Compound & Symmetry & experiment & Method & Result \\
\hline
Y$_{4}$AgS$_{2}$ & #139 & - & r2SCAN & calculated density 5.13 g/cm3; energy relative to competing phases 66 meV atom⁻¹; atomization energy per atom 4.96 eV/atom; electronic density of states at the Fermi level N(E$_{F}$) 0.57 per eV per atom \\
BeSnAsP & #9 & - & r²SCAN+rVV10 & calculated density 4.66 g/cm3; energy relative to competing phases 2 meV atom⁻¹; atomization energy per atom 3.77 eV/atom \\
GaZr$_{3}$N$_{2}$ & #194 & - & r²SCANh & calculated density 7.03 g/cm3; energy relative to competing phases 72 meV atom⁻¹ \\
Zr$_{2}$SiAsPo$_{2}$ & #115 & - & r2SCAN & calculated density 7.63 g/cm3; energy relative to competing phases 49 meV atom⁻¹; atomization energy per atom 4.68 eV/atom; electronic density of states at the Fermi level N(E$_{F}$) 0.23 per eV per atom \\
SrPdIn$_{2}$ & #63 & - & r2SCAN & calculated density 7.12 g/cm3; energy relative to competing phases -27 meV atom⁻¹; atomization energy per atom 3.37 eV/atom; electronic density of states at the Fermi level N(E$_{F}$) 0.40 per eV per atom \\
Mg31TiO32 & Pm-3m & - & r²SCAN0 & calculated density 3.72 g/cm3; energy relative to competing phases 12 meV atom⁻¹ \\
orthorhombic PdS2 & Pbca & density 4.71 g/cm³ (orthorhombic) & r²SCAN+rVV10 & calculated density 4.95 g/cm3; energy relative to competing phases -30 meV atom⁻¹; atomization energy per atom 3.88 eV/atom \\
Y$_{8}$As$_{4}$S$_{3}$ & #12 & - & r²SCAN+rVV10 & calculated density 5.10 g/cm3; energy relative to competing phases 28 meV atom⁻¹; atomization energy per atom 5.66 eV/atom; electronic density of states at the Fermi level N(E$_{F}$) 0.44 per eV per atom \\
MgGa$_{5}$ & #189 & - & r2SCAN & calculated density 5.67 g/cm3; energy relative to competing phases 148 meV atom⁻¹; atomization energy per atom 2.58 eV/atom; electronic density of states at the Fermi level N(E$_{F}$) 0.37 per eV per atom \\
ErBiO$_{3}$ & #73 & - & r2SCAN & calculated density 8.96 g/cm3; energy relative to competing phases 71 meV atom⁻¹ \\
Au2ZnGa2 & P-3m1 & - & r2SCAN & calculated density 11.15 g/cm3; energy relative to competing phases 61 meV atom⁻¹; atomization energy per atom 2.97 eV/atom; electronic density of states at the Fermi level N(E$_{F}$) 0.24 per eV per atom \\
Zr$_{5}$In$_{2}$C$_{3}$ & #166 & - & r2SCAN & calculated density 6.90 g/cm3; energy relative to competing phases 0 meV atom⁻¹; atomization energy per atom 6.48 eV/atom; electronic density of states at the Fermi level N(E$_{F}$) 0.24 per eV per atom \\